{"formula": "CdBe2S2Se", "sg": "Imm2", "case": "-1.6% uniaxial strain along [100]", "xc": "r2SCAN", "E_strain [meV per atom]": 1.677, "uniaxial tensile stress (negative in compression) [GPa]": -1.862}
{"formula": "alpha-SnS", "sg": "Pnma", "case": "-1.5% biaxial strain in the (001) plane", "xc": "PET-OMat-S (machine-learned potential)", "E_strain [meV per atom]": 0.901, "half-trace of the in-plane stress tensor (compression negative) [GPa]": -0.386}
{"formula": "CdSnSiO₅", "sg": "C2/c", "case": "uniaxially strained by -1.6% along [001]", "xc": "r2SCAN", "E_strain [meV per atom]": 1.845, "uniaxial tensile stress (negative in compression) [GPa]": -3.050}
{"formula": "zinc-blende SiGe", "case": "+3.6% biaxial strain parallel to (111), zero out-of-plane strain", "xc": "GFN1-xTB (tight binding)", "E_strain [meV per atom]": 29.75, "half-trace of the in-plane stress tensor (compression negative) [GPa]": 5.053}
{"formula": "2H-WS2", "sg": "P63/mmc", "case": "+1.5% biaxial strain in the (0001) plane, other dimensions held", "xc": "MACE-MPA-0+D3(BJ) (machine-learned potential)", "E_strain [meV per atom]": 7.816, "half-trace of the in-plane stress tensor (compression negative) [GPa]": 4.460}
{"formula": "MoZn₂Al", "sg": "P4/mmm", "case": "shear strain of +4.5% between the [100] and [001] directions", "xc": "PET-OMAD-S (machine-learned potential)", "E_strain [meV per atom]": 9.252, "shearing stress [GPa]": 4.656}
{"formula": "La₃CoSn", "sg": "Pm3̄m", "case": "+1.6% biaxial strain parallel to (111), zero out-of-plane strain", "xc": "SevenNet-l3i5 (machine-learned potential)", "E_strain [meV per atom]": 4.800, "half-trace of the in-plane stress tensor (compression negative) [GPa]": 1.497}
{"formula": "BaIrF₆", "sg": "R3̄m", "case": "+0.75% (112̄0) biaxial strain", "xc": "SevenNet-l3i5 (machine-learned potential)", "E_strain [meV per atom]": 0.442, "half-trace of the in-plane stress tensor (compression negative) [GPa]": 0.580}